According to transition-state theory on optB88-vdW//r2SCAN+rVV10 (no better than guessing on published processes), the initial uptake of MoO2Br2 with no inhibitor on TiN(111), with a full layer of O in the places of the next N, and H on one O in three versus amorphous SiO2 with 4.1 OH per nm² (precursor at 10 Pa) (remark: r2SCAN+rVV10 missed its lab check on sticking probabilities; first steps on ideal surfaces, not a film's selectivity; one patch of a glass that a learned potential made; the limits are for a further step that takes 1 s or no time; the slab has a lower form; this approach missed its lab check on selectivity; uptake on oxidised TiN may be too low) has a lower limit of the base-10 logarithm of the rate of uptake on oxidised TiN relative to that on SiO₂ at 250 °C of 0.1, a lower limit of the base-10 logarithm of the rate of uptake on oxidised TiN relative to that on SiO₂ at 400 °C of 0.1, a lower limit of the base-10 logarithm of the rate of uptake on oxidised TiN relative to that on SiO₂ at 550 °C of 0.1, an upper estimate of the log10 relative uptake rate, surface-oxidized TiN versus SiO₂, at 250 °C of 5.2, an upper estimate of the log10 relative uptake rate, surface-oxidized TiN versus SiO₂, at 400 °C of 5.1 and an upper estimate of the log10 relative uptake rate, surface-oxidized TiN versus SiO₂, at 550 °C of 5.1.